First-principles data

NaInSe2 (space group R-3m), P substituting for Se, 1 in 14 by RPBE (remark: doubtful: it includes the strain energy of another functional's geometry) → substitution energy 2.34 eV
MnRh, (110) film, about 8 Å thick, with Fe for the outermost Mn by DFT (PBEsol) → density of states within about 0.2 eV of the Fermi level 1.089 states/eV per atom, spin polarisation near the Fermi level 24.25 %, largest spin moment on one atom 3.232 μB
Si₂Sn (space group I4₁/amd), (1 1 0) surface, thickness t = 5.2 Å by PET-OMAD-S (machine-learned potential) → surface energy 1.08 J/m2
Cs4PdNiSb4 (space group C2/m), (010) surface, 11.3 Å film by DFT (PBEsol) (remark: doubtful: the cells may differ in a second way, such as a distortion that only some of them made, so their differences needn't come from the stated change) → surface energy 0.24 J/m2
GeMg₄Si (space group R3̄m), neutral missing Si atom (v_Si), biaxial ε_∥ = +1.6% in (0001) ({111} in cubic indices), 24 atoms/cell, μ_i from the pure elements by PET-OMat-S (machine-learned potential) → formation energy 1.82 eV
N₅Sc₃Y₂ (space group Immm), (0 1 0) surface, thickness t = 4.7 Å by MACE-MPA-0 (machine-learned potential) → surface energy 0.94 J/m2
GeMgMn (space group P4/nmm), (1 0 0) surface, thickness t = 3.9 Å by RPBE → magnetic moment 1.15 μB/atom
Hf8C3N5 (space group P-1), neutral C-on-N antisite (site 3 of 3), 32-atom cell, from the pure elements by PET-MAD-S 1.6 (machine-learned potential) → formation energy 2.10 eV
AsBrW (space group P6₃mc) by rev-vdW-DF2 → formation energy -0.09 eV/atom
Ga₂In₄P₃Sb₃ (space group P3m1), Ti on the Ga site (Ti_Ga) (next to 4 P), with 25% titanium by DFT (PBE) → net spin moment of the cell 1.008 μB, largest spin moment on one atom 0.658 μB
NbPdS₆Ta (space group Cm), neutral missing S atom (v_S) (site 2 of 6), relative to the pure elements, supercell of 27 atoms by PET-OMat-S (machine-learned potential) (remark: doubtful: it includes the strain energy of another functional's geometry) → formation energy 1.98 eV
La₄O₄Se₃ (space group Amm2), neutral missing Se atom (v_Se) (5-fold site), relative to the pure elements, supercell of 33 atoms by MACE-MPA-0+D3(BJ) (machine-learned potential) → formation energy 0.99 eV